With r²SCAN, we obtain for CsLiTiS3 in Cmcm a distance to the next valence band of 0.04 eV. Calculations on Sr3SnBr4F4 in P4mm with r²SCAN yield a distance to the next valence band of 0.83 eV.